Mo in Im-3m, O-O pair (interstitial O), 108-site supercell, 2.53 Å apart, sharing 1 host neighbour, each O beside 5 Mo by RPBE on rescaled r2SCAN geometries (remark: not checked against measurements; the interaction reaches far, so further shells and periodic images may matter) => binding energy (positive if they attract) 0.589 eV